Calculated properties

PET-OMAD-S (machine-learned potential) predicts that WRuO4 [Cmmm] has an atomic volume of 10.8 Å^3/atom. WC gives the (010) facet of monoclinic In3PAsSb [Cm, #8] (6.5 Å thick film) an IP of 4.82 eV. r2SCAN predicts that a neutral Ti vacancy in HfTi2VO8 [Cmmm] (24-atom cell) has a net spin magnetisation per cell of 0.929 μB and a largest local spin magnetic moment μ_spin of 0.201 μB. PBE+D3(BJ) gives rhombohedral SbGaSe2Te [R3m, #160] a unit-cell edge length a of 3.929 Å, a c-axis lattice parameter of 28.07 Å, a calculated density of 6.335 g cm⁻³, a nearest-neighbor distance averaged over all atoms of 2.758 Å and an average spacing between adjacent layers of 9.355 Å. r2SCAN gives the (11-20) facet of ferroelectric LN [R3c, #161] (5.1 Å thick film) (remark: doubtful: it includes the strain energy of another functional's geometry) a surface energy per unit area of 1.01 J m-2. SCC-DFTB (tight binding) predicts that the (111) facet of fcc elemental silver (7.2 Å thick film) has a surface energy per unit area of 1.10 J m-2. Measurements on Ag (Fm-3m) find a mean surface energy of 1.14 J/m² (crystal-vapour). PBE predicts that the (110) facet of orthorhombic NiCoSi2 [Pmm2, #25] (4.3 Å thick film) has a mean density of states in a window of roughly ±0.2 eV centred on E_F of 0.744 states/eV per atom and a largest local spin magnetic moment μ_spin of 0.000 μB. PBE predicts that orthorhombic Nb2FeAlBa4O12 [Amm2, #38] has a net magnetic moment μ of 0.25 μB per atom. r2SCAN gives a neutral As vacancy (site 2 of 6) in GaAlAs2 [Cm] (36-atom cell) a mean outward displacement of first-shell atoms from the defect site of -0.217 Å and a largest host-atom relaxation distance of 0.348 Å. PBEsol predicts that the (10-11) surface of HfFe6Ge6 [P6/mmm] (3.8 Å film) (remark: not the ground state) has a mean density of states in a window of roughly ±0.2 eV centred on E_F of 0.905 states/eV per atom, a spin polarisation near the Fermi level of 5.18 % and a largest local spin magnetic moment μ_spin of 2.213 μB. r2SCAN gives the (110) facet of cubic niobium iron antimonide [F-43m, #216] (8.3 Å thick film) a nearest-neighbor distance averaged over all atoms of 2.435 Å, an extent of the slab's atomic coordinates along the surface normal of 6.681 Å and a shortest interatomic distance of 2.333 Å. WC predicts that trigonal GaAlNP [P3m1, #156] (remark: doubtful: it includes the strain energy of another functional's geometry) has a mixing enthalpy with respect to P3m1 Al2NP and P3m1 Ga2NP of 39.17 meV/atom. PBE+D3(BJ) predicts that the (010) facet of orthorhombic AgAu [Pmmn, #59] (10.1 Å thick film) has a work function Φ of 4.61 eV. PBEsol predicts that B substituting for Si (site 2 of 2) in GeSi3O8 [P-4] (1 in 6) has a ΔE_sub of 4.29 eV. PBEsol predicts that Pt substituting for Pd in PdAu [R-3m] (under +1% of biaxial strain in the (0001) plane ({111} on the underlying cubic axes), 1 in 16) has a unit-cell edge length a of 2.846 Å, a c-axis lattice parameter of 13.59 Å, an average distance from the impurity site to the 12 nearest atoms of 2.821 Å and a lattice volume change on a per-atom basis of 0.045 %. PBEsol gives neutral hydrogen at an interstitial site in cubic MnMg3O4 [Pm-3m, #221] (32-site supercell) a largest host-atom relaxation distance of 0.184 Å. SCAN predicts that a neutral silicon monovacancy in rhombohedral Ge3Si3N8 [R3, #146] (relative to the pure elements, supercell of 28 atoms) (remark: doubtful: it includes the strain energy of another functional's geometry) has a formation energy E_f of 9.89 eV. PBEsol gives the (110) surface of GdS [Fm-3m] (7.8 Å film) (remark: not the ground state) a surface energy per unit area of 1.22 J m-2. PBE gives cubic InAl3P4 [P-43m, #215] a theoretical bandgap energy of 1.79 eV. PET-OMat-S (machine-learned potential) predicts that orthorhombic VTi2Zr2N5 [Imm2, #44] (remark: without LO-TO splitting) has a top zone-centre optical mode of 564 1/cm. PBEsol gives SrCuMnAs2 [I-4m2] a formation energy per atom of -0.55 eV per atom. PBE gives monoclinic Ti4Ni4Ge2PtSi [Pm, #6] a calculated density of 7.792 g cm⁻³, a nearest-neighbor distance averaged over all atoms of 2.440 Å, a unit-cell edge length a of 6.293 Å, a unit-cell parameter b of 3.685 Å, a c-axis lattice parameter of 7.309 Å and a conventional-cell β of 92.39 deg. LDA predicts that a neutral Al vacancy in ScAlN2 [P4/mmm] (64-atom cell, from the pure elements) (remark: doubtful: it includes the strain energy of another functional's geometry) has a formation energy E_f of 5.69 eV. PBE predicts that the (100) facet of monoclinic Zn4ScNaN4 [P2/m, #10] (11.5 Å thick film) has a theoretical lowest direct band-gap energy E_dir of 1.024 eV.